Computed values

Cu2BeSnS4 (I-42m), Cu antisite on the Sn site by HSE -> (0/1−) charge transition level above the VBM 0.23 eV, (0/1−) charge transition level below the CBM 0.93 eV, (1−/2−) charge transition level above the VBM 0.70 eV, (1−/2−) charge transition level below the CBM 0.45 eV
YPt2Si2 (I4/mmm) by r²SCAN -> width of the hyperbolic region 0.00 eV